Computed values

[GFN1-xTB (tight binding)] luzonite-type InGa3N4 (remark: without LO-TO splitting): highest optical phonon frequency at Γ = 464 1/cm
[GFN1-xTB (tight binding)] trigonal GeSi7 [P3m1, trigonal]: lowest Γ-point phonon frequency excluding acoustic modes (imaginary reported as negative) = 64.87 1/cm
[MACE-MPA-0 (machine-learned potential)] trigonal MgZnSSe [P3m1, trigonal]: ΔEf = -1.06 eV per atom
[SevenNet-l3i5 (machine-learned potential)] PbSi3C2Ge2 [Cmm2], -2% uniaxial strain along [001] (remark: doubtful: it relaxed to a cell whose proportions differ from the given one's by over 8%): cell volume per atom = 17.6 Å³/atom
[DFT (PBEsol)] V2O2ClBr, sheet, +2.4% biaxial strain in its plane: DOS at the Fermi level = 0.785 states/eV per atom, spin polarisation in the vicinity of the Fermi level = 100 %, maximum local spin moment = 1.538 Bohr magnetons
[SevenNet-l3i5+D3(BJ) (machine-learned potential)] HfSSe [P21/m], +0.8% uniaxial strain along [001]: lowest Γ-point phonon frequency excluding acoustic modes (imaginary reported as negative) = 58.25 1/cm
[PBEsol+D3(BJ)] ZnHgS2 [P-4m2]: ΔEf = -0.56 eV per atom
[HSE06@PBE] orthorhombic In3AlP3As [Aem2, orthorhombic], ε_[010] = +1%, uniaxial: computed Eg (direct) = 1.667 eV
[PET-MAD-S 1.6 (machine-learned potential)] orthorhombic Si2GeSn [Pmm2, orthorhombic], shear strain of +1.5% between the [100] and [001] directions (remark: without LO-TO splitting): highest optical phonon frequency at Γ = 455 1/cm
[DFT (PBEsol)] cubic KSrHfBiO6 [F-43m, cubic], ε_biax = +0.75% in the (001) plane (remark: doubtful): harmonic mean of the directional hole effective masses = 1.343 m_e
[DFT (PBEsol)] monoclinic ZrO2 [C2/m, monoclinic]: harmonic mean of the directional hole effective masses = 4.109 m_e
[DFT (PBEsol)] monoclinic Ag3Zn3SnGe [Pm, monoclinic]: density = 8.594 g cm⁻³, mean nearest-neighbour distance = 2.713 angstrom, lattice constant a = 5.189 angstrom, unit-cell parameter b = 4.538 angstrom, cell parameter along the c axis = 5.903 angstrom, cell angle beta (conventional cell) = 98.70 deg
[DFT (PBE)] orthorhombic Ge2N2O [Cmc21, orthorhombic], ε_biax = +0.5% in the (001) plane: computed Eg (direct) = 2.876 eV
[DFT (PBEsol)] AlN, 2D sheet: lattice constant a = 3.116 angstrom, mean nearest-neighbour distance = 1.799 angstrom, out-of-plane distance between the outermost atoms = 0.000 angstrom, shortest N–neighbor distance in the first coordination shell = 1.799 angstrom, longest N bond length in the first coordination shell = 1.799 angstrom
[PET-OMAD-S (machine-learned potential)] cubic Cu2O [Pn-3m, cubic]: compression modulus = 124 GPa; vs expt.: bulk modulus = 110 GPa (cuprite, low-temperature limit)
[LDA (VWN)] GeIn3SbSe7 [P3m1] (remark: doubtful: the gap is so narrow that the bands may be crossed or inverted): computed VBM–CBM gap = 0.09 eV